Simulation summary

compound	symmetry	case	theory	remark	result
CaTiF6	C2/m	(010) surface, 11.6 Å film	SCAN+rVV10	-	CBM depth below vacuum 4.73 eV
Y2Co3Ge (10-10)	P6_3/mmc	13.4 Å thick film	HSE12s	doubtful: the cells may be in different spin or electronic states, so their differences needn't come from the stated change	highest spin magnetic moment among all atomic sites 2.156 Bohr magnetons
Si4C	I41/amd	P substituting for Si (next to 2 C), 1 in 40	r2SCAN meta-GGA	-	substitution energy E_sub 0.68 eV
Co4Fe3Ni	P-4m2	-	SOGGA	-	density of states within about 0.4 eV of the Fermi energy 1.076 states/eV per atom; spin polarisation of the electronic states near the Fermi level -41.41 %; highest spin magnetic moment among all atomic sites 2.541 Bohr magnetons
PtPd3Ga4	R3	Co on the Pd site (CoPd), 1/12 substitution	PET-OMat-S (machine-learned potential)	-	substitution energy E_sub 1.06 eV
Fe3Pt (0001)	R-3m	3.4 Å thick film	PBEsol+DMFT	-	long-time d-shell moment in the paramagnet (maximum over sites) 2.820 Bohr magnetons; maximum instantaneous local moment of a d shell 2.945 Bohr magnetons
VSnPtS6	Cm	neutral missing S atom (Va_S) (next to 2 Sn and 1 V), 27-atom supercell, referenced to the pure elements	HSE06+D3(BJ)	doubtful: it includes the strain energy of another functional's geometry	ΔEf 0.59 eV
CoTeMoO6	-	sheet	DFT (PBEsol)	-	CBM depth below vacuum 5.64 eV
LaSc3Al8	Cm	neutral missing Al atom (VAl) (site 4 of 4), 36-atom supercell	HSE03+SOC	-	density of states within about 0.4 eV of the Fermi energy 0.527 states/eV per atom
GaAl2N3 (100)	I-4m2	9.4 Å thick film	r²SCAN+D3(BJ)	-	surface energy 2.62 J/m2
ZrTiTe3	P2_1/m	-	r2SCAN meta-GGA	-	mean bond length at the Zr site for 6-fold coordination 2.937 Å
LaZrNi8B2	P6/mmm	neutral Zr-on-Ni antisite (6-fold site), 36-atom cell	rMS-RPBEl	-	density of states within about 0.4 eV of the Fermi energy 0.560 states/eV per atom
Na3GaI4 (100)	I4/mmm	16.0 Å thick film	DFT (PBEsol)	-	surface energy 0.12 J/m2
BiAlF6	R-3	neutral missing Al atom (VAl), 32-atom supercell	HSE06 hybrid DFT	-	calculated max. energy gap near EF 4.177 eV; calculated ε(lowest unoccupied) − ε(highest occupied) 1.631 eV; net spin magnetization integrated over the cell 3 Bohr magnetons; highest spin magnetic moment among all atomic sites 0.313 Bohr magnetons
NbMo3	Fm-3m	-	SevenNet-0 (machine-learned potential)	without LO-TO splitting	highest Γ-point phonon frequency 151 cm⁻¹
Mg5PbGe6O18	C2/c	long dopant–dopant distance	r2SCAN meta-GGA	-	calculated max. energy gap near EF 2.295 eV; calculated ε(lowest unoccupied) − ε(highest occupied) 2.295 eV
Mo3Ga2B2	Immm	-	DFT (PBEsol)	doubtful: the cell and its end members may not have kept one structure	mixing enthalpy with respect to Immm Mo3B4 and Immm Mo3Ga4 304.7 meV/atom
BaPdZnSb2 (110)	P4/nmm	7.1 Å thick film	r2SCAN meta-GGA	-	calculated band-gap energy 0.00 eV
In3BiTe4	I4/mmm	neutral In vacancy (site 2 of 2), 32-atom cell, from the pure elements	r2SCAN meta-GGA	-	ΔEf 0.26 eV
Na2AuCoO4 (010)	Amm2	3.6 Å thick film	HISS	not the ground state	CBM depth below vacuum 2.05 eV
Ba2AlNbO6	P4/mmm	neutral missing Nb atom (VNb), 40-atom supercell	WC	-	calculated max. energy gap near EF 2.226 eV; calculated ε(lowest unoccupied) − ε(highest occupied) 0.000 eV
A15 V3Ge	-	neutral missing Ge atom (Va_Ge), 32-atom cell, V-rich growth conditions	PET-OMAD-S (machine-learned potential)	-	ΔEf 2.86 eV
CsK2Br3	Immm	neutral missing Br atom (VBr) (site 2 of 2), 30-atom supercell	SOGGA11	doubtful: the moment doesn't fit the electron count, so bands are partly filled on this k-mesh	calculated max. energy gap near EF 4.295 eV; calculated ε(lowest unoccupied) − ε(highest occupied) 0.000 eV
Ta4AlC3 MAX phase	-	W on the Ta site (WTa) (3-fold site), doped with 3.12% tungsten	r2SCAN meta-GGA	-	density of states within about 0.4 eV of the Fermi energy 0.321 states/eV per atom